Q: What does r²SCAN, fully quasi-harmonic give for lanthanum zirconate pyrochlore?
A: The fully quasi-harmonic mean linear thermal expansivity at T = 300 K computed with r2SCAN is 10.5 ×10⁻⁶ K⁻¹.
Experiment gives it a linear thermal expansion coefficient of 9.1 10⁻⁶/K (pyrochlore, 293 to 1273 K, mean value).